{"compound": "SnGe2", "space_group": "I41/amd", "method": "DFT-PBEsol", "calculated band gap [eV]": 0.0}
{"compound": "Nb6Mo5Cu", "space_group": "Immm", "system": "(001) surface, 13.5 Å film", "method": "DFT-HSE06", "calculated band gap [eV]": 0.0}
{"compound": "(110) Ti2TaGe surface", "space_group": "P4/mmm", "system": "4.7 Å film", "method": "DFT-r2SCAN", "calculated band gap [eV]": 0.0}
{"compound": "BiSbTe3", "space_group": "Pmn21", "method": "HISS", "calculated band gap [eV]": 1.0}
{"compound": "MgBiS2Br", "system": "(100) film, about 13 Å thick (on the ordered crystal's own axes), with Sb for the outermost Bi", "method": "HISS", "calculated band gap [eV]": 2.3}
{"compound": "MnIr5", "system": "(010) film, about 11 Å thick", "method": "DFT-HSE06", "calculated band gap [eV]": 0.0}
{"compound": "CaMg3Ge8O20", "space_group": "Pm", "method": "DFT-HSE06", "calculated band gap [eV]": 4.7}
{"compound": "MnCo2Ni2Pt3", "space_group": "Cm", "method": "WC", "calculated band gap [eV]": 0.0}
{"compound": "(110) Co4Zn surface", "space_group": "I4/m", "system": "11.8 Å film", "method": "DFT-HSE06", "calculated band gap [eV]": 0.0}
{"compound": "(100) Ti5In2Sn surface", "space_group": "I4/mmm", "system": "10.3 Å film", "method": "DFT-r2SCAN", "calculated band gap [eV]": 0.0}
{"compound": "Ca4Ag2ZnGa", "space_group": "R-3m", "method": "DFT-HSE06", "calculated band gap [eV]": 0.0}
{"compound": "RhPt3", "space_group": "Pm-3m", "system": "(111) surface, 6.7 Å film", "method": "r2SCAN+SOC", "calculated band gap [eV]": 0.0}
{"compound": "(010) marcasite-type cobalt diselenide surface", "system": "14.3 Å film", "measured": "bulk CoSe2 (phase not stated): band gap = 0 eV (a metal, no gap)", "method": "DFT-r2SCAN", "calculated band gap [eV]": 0.0}
{"compound": "(11-20) Mg2Zn3STe4 surface", "space_group": "R3m", "system": "8.6 Å film", "method": "DFT (LDA)", "calculated band gap [eV]": 2.2}
{"compound": "CoNiAs", "space_group": "F-43m", "system": "(110) surface, 3.8 Å film", "method": "DFT-HSE06", "calculated band gap [eV]": 0.0}
{"compound": "Cr2Co", "space_group": "I4/mmm", "system": "(001) surface, 11.1 Å film", "method": "DFT-HSE06", "calculated band gap [eV]": 0.0}